When mobile holes (h⁺) in orthorhombic Sr2Si5N8 (Pmn2_1) is calculated with r2SCAN with spin–orbit coupling, the Seebeck coefficient at 600 K (doping 1e+18 per cm³) is 716 μV/K, the Seebeck coefficient at 600 K (doping 1e+19 per cm³) is 518 μV/K, the Seebeck coefficient at 600 K (doping 1e+20 per cm³) is 322 μV/K and the Seebeck coefficient at 600 K (doping 1e+21 per cm³) is 140 μV/K. When electrons in Ba6Mg7H26 (Immm) is calculated with HSE06 with spin–orbit coupling, the Seebeck coefficient at 600 K (doping 1e+18 per cm³) is -623 μV/K, the Seebeck coefficient at 600 K (doping 1e+19 per cm³) is -424 μV/K, the Seebeck coefficient at 600 K (doping 1e+20 per cm³) is -227 μV/K and the Seebeck coefficient at 600 K (doping 1e+21 per cm³) is -42 μV/K. When mobile holes (h⁺) in half-Heusler HfPdSn is calculated with HSE06 with spin–orbit coupling, the Seebeck coefficient at 600 K (doping 1e+18 per cm³) is 341 μV/K, the Seebeck coefficient at 600 K (doping 1e+19 per cm³) is 446 μV/K, the Seebeck coefficient at 600 K (doping 1e+20 per cm³) is 257 μV/K and the Seebeck coefficient at 600 K (doping 1e+21 per cm³) is 88 μV/K. We ran HSE06 with spin–orbit coupling on electrons in InAlS3 (Cmc21) and found that its Seebeck coefficient at 600 K (doping 1e+18 per cm³) is -579 μV/K, its Seebeck coefficient at 600 K (doping 1e+19 per cm³) is -382 μV/K, its Seebeck coefficient at 600 K (doping 1e+20 per cm³) is -198 μV/K and its Seebeck coefficient at 600 K (doping 1e+21 per cm³) is -77 μV/K. We ran r2SCAN with spin–orbit coupling on n-type carriers in tetragonal Sr2Ca2As2O (I4/mmm) and found that its Seebeck coefficient at 600 K (doping 1e+18 per cm³) is -446 μV/K, its Seebeck coefficient at 600 K (doping 1e+19 per cm³) is -254 μV/K and its Seebeck coefficient at 600 K (doping 1e+20 per cm³) is -96 μV/K. We ran r2SCAN with spin–orbit coupling on mobile holes (h⁺) in orthorhombic MgAuO2 (Cmmm) (remark: The undoped crystal's own electrons and holes change the coefficient by 10 μV/K or more up to 10²⁰ per cm³ at 300 K, up to 10²⁰ at 600 K and up to 10²¹ at 900 K, and the second set's often at heavier doping and lower temperature too. Those values, of which some even have their sign reversed, hang on the overlap, and on giving electrons and holes the same relaxation time. r2SCAN can close a real gap. HSE06 gives these bands a gap of 0.37 eV) and found that its Seebeck coefficient at 600 K (doping 1e+18 per cm³) is 1 μV/K, its Seebeck coefficient at 600 K (doping 1e+19 per cm³) is 2 μV/K, its Seebeck coefficient at 600 K (doping 1e+20 per cm³) is 9 μV/K and its Seebeck coefficient at 600 K (doping 1e+21 per cm³) is 48 μV/K. We ran HSE06 with spin–orbit coupling on n-type carriers in trigonal CaCO3 (P321) and found that its Seebeck coefficient at 600 K (doping 1e+18 per cm³) is -667 μV/K, its Seebeck coefficient at 600 K (doping 1e+19 per cm³) is -469 μV/K, its Seebeck coefficient at 600 K (doping 1e+20 per cm³) is -278 μV/K and its Seebeck coefficient at 600 K (doping 1e+21 per cm³) is -123 μV/K. We ran HSE06 on n-type carriers in rhombohedral PrZnPO and found that its Seebeck coefficient at 600 K (doping 1e+18 per cm³) is -667 μV/K, its Seebeck coefficient at 600 K (doping 1e+19 per cm³) is -469 μV/K, its Seebeck coefficient at 600 K (doping 1e+20 per cm³) is -276 μV/K and its Seebeck coefficient at 600 K (doping 1e+21 per cm³) is -105 μV/K.